Q: What does B3LYP-D4/C-PCM with 12 explicit outer waters give for [MoO$_{3}$(H$_{2}$SiO$_{4}$)]²⁻(aq) (tetrahedral, singlet, ligand bound by 1 O, protonated at O ×2; ligand, in any protonation state: silicate)?
A: The mean bond length from Mo to the ligand's O is 1.877 Å, the mean bond length from Mo to oxo is 1.741 Å, the number of hydrogen bonds donated to the outer waters is 2 and the number of hydrogen bonds accepted from the outer waters is 7.

Q: What does B3LYP-D4/C-PCM with 12 explicit outer waters give for [MoO$_{2}$(O$_{2}$)$_{2}$]²⁻(aq) (roughly pentagonal pyramidal, singlet, ligand bound by 4 O; ligand, in any protonation state: peroxide)?
A: The mean bond length from Mo to the ligand's O is 2.008 Å, the mean bond length from Mo to oxo is 1.737 Å, the number of hydrogen bonds donated to the outer waters is 0.00 and the number of hydrogen bonds accepted from the outer waters is 9.

Q: What does B3LYP-D4/C-PCM with 12 explicit outer waters give for aqueous [MoO(O2)2(H2O)2] (pentagonal bipyramidal, singlet, ligand bound by 4 O; ligand, in any protonation state: peroxide)?
A: The mean bond length from Mo to the ligand's O is 1.950 Å, the mean bond length from Mo to oxo is 1.680 Å, the mean bond length from Mo to water is 2.205 Å, the number of hydrogen bonds donated to the outer waters is 4 and the number of hydrogen bonds accepted from the outer waters is 3.